monoclinic HfO2 [P21/c], Sn on Hf's site, in its lowest form at each charge / HSE (remark: not checked against measurements) / lowest principal elastic dipole moment at charge 0 (positive sign: defect expands the lattice): -2.5 eV / P_2 (q = 0), elastic dipole tensor eigenvalue with P_1 ≤ P_2 ≤ P_3 (positive for expansion): -0.3 eV / maximum eigenvalue of the elastic dipole tensor P_ij for q = 0 (positive = expansive): 2.5 eV
2H-aluminum nitride, Ir substitutional on Al, charge-state-specific ground-state geometry / r²SCAN (remark: not checked against measurements) / minimum principal component of the elastic dipole tensor, charge state +1, Fermi level at the valence band maximum (positive for expansion): 2.6 eV / P_2 (principal elastic dipole components ordered P_1 ≤ P_2 ≤ P_3, positive = expansive), q = +1, E_F = E_VBM: 6.5 eV / elastic dipole tensor, max. principal value (q = +1, E_F at VBM, > 0 for expansion): 9.1 eV
beta-silicon nitride, Se substitutional on N, charge-state-specific ground-state geometry / r²SCAN (remark: not checked against measurements) / minimum principal component of the elastic dipole tensor, charge state +1, Fermi level at the valence band maximum (positive for expansion): 9.0 eV / P_2 (principal elastic dipole components ordered P_1 ≤ P_2 ≤ P_3, positive = expansive), q = +1, E_F = E_VBM: 20.4 eV / elastic dipole tensor, max. principal value (q = +1, E_F at VBM, > 0 for expansion): 26.6 eV
diamond cubic silicon [Fd-3m], pair made of F in an interstitial position and a substitutional Te impurity, charge-state-specific ground-state geometry / HSE / minimum principal component of the elastic dipole tensor, charge state +1, Fermi level at the valence band maximum (positive for expansion): 12.9 eV / P_2 (principal elastic dipole components ordered P_1 ≤ P_2 ≤ P_3, positive = expansive), q = +1, E_F = E_VBM: 12.9 eV / elastic dipole tensor, max. principal value (q = +1, E_F at VBM, > 0 for expansion): 13.8 eV
ordered Hf0.5Zr0.5O2 [Pc], C substitutional on O, ordered alloy, lowest-energy configuration for each charge state / DD-r²SCAN (remark: not checked against measurements) / minimum principal component of the elastic dipole tensor, charge state -2, Fermi level at the valence band maximum (positive for expansion): 5.0 eV / P_2 (principal elastic dipole components ordered P_1 ≤ P_2 ≤ P_3, positive = expansive), q = -2, E_F = E_VBM: 15.3 eV / elastic dipole tensor, max. principal value (q = -2, E_F at VBM, > 0 for expansion): 16.6 eV
4H-silicon carbide [P6_3mc], pair made of an O substitutional on C and an O substitutional on C, charge-state-specific ground-state geometry / DD-r²SCAN (remark: not checked against measurements) / minimum principal component of the elastic dipole tensor, charge state +2, Fermi level at the valence band maximum (positive for expansion): -15.6 eV / P_2 (principal elastic dipole components ordered P_1 ≤ P_2 ≤ P_3, positive = expansive), q = +2, E_F = E_VBM: -5.5 eV / elastic dipole tensor, max. principal value (q = +2, E_F at VBM, > 0 for expansion): 25.9 eV
theta-alumina, pair made of a vacant O site and a F substitutional on O, in the lowest-energy configuration along its migration path / HSE (remark: the pair may not be bound; a rival form or path lies close; not checked against measurements) / minimum principal component of the elastic dipole tensor, charge state +3, Fermi level at the valence band maximum (positive for expansion): 0.3 eV / P_2 (principal elastic dipole components ordered P_1 ≤ P_2 ≤ P_3, positive = expansive), q = +3, E_F = E_VBM: 5.2 eV / elastic dipole tensor, max. principal value (q = +3, E_F at VBM, > 0 for expansion): 15.1 eV
α-quartz silica, Ga in an interstitial position, in the lowest-energy configuration along its migration path / GGA-PBEsol (remark: a rival form or path lies close; not checked against measurements) / minimum principal component of the elastic dipole tensor, charge state +3, Fermi level at the valence band maximum (positive for expansion): -3.0 eV / P_2 (principal elastic dipole components ordered P_1 ≤ P_2 ≤ P_3, positive = expansive), q = +3, E_F = E_VBM: -0.8 eV / elastic dipole tensor, max. principal value (q = +3, E_F at VBM, > 0 for expansion): -0.3 eV
IGZO (InGaZnO4) [P2/m], pair made of a vacant In site and a N substitutional on O, cation-ordered supercell, global-minimum configuration found per charge state / DD-r²SCAN (remark: depends on the cell's size; not checked against measurements) / minimum principal component of the elastic dipole tensor, charge state +2, Fermi level at the valence band maximum (positive for expansion): -1.4 eV / P_2 (principal elastic dipole components ordered P_1 ≤ P_2 ≤ P_3, positive = expansive), q = +2, E_F = E_VBM: 11.8 eV / elastic dipole tensor, max. principal value (q = +2, E_F at VBM, > 0 for expansion): 26.6 eV
rutile germanium dioxide [P4_2/mnm], Ga in an interstitial position, in the lowest-energy configuration along its migration path / HSE (remark: a rival form or path lies close; not checked against measurements) / minimum principal component of the elastic dipole tensor, charge state +3, Fermi level at the valence band maximum (positive for expansion): 24.4 eV / P_2 (principal elastic dipole components ordered P_1 ≤ P_2 ≤ P_3, positive = expansive), q = +3, E_F = E_VBM: 24.6 eV / elastic dipole tensor, max. principal value (q = +3, E_F at VBM, > 0 for expansion): 43.0 eV
wurtzite GaN [P63mc], interstitial Al, in the lowest form on its migration path / r²SCAN (remark: not checked against measurements) / minimum principal component of the elastic dipole tensor, charge state +3, Fermi level at the valence band maximum (positive for expansion): 9.3 eV / P_2 (principal elastic dipole components ordered P_1 ≤ P_2 ≤ P_3, positive = expansive), q = +3, E_F = E_VBM: 19.5 eV / elastic dipole tensor, max. principal value (q = +3, E_F at VBM, > 0 for expansion): 19.5 eV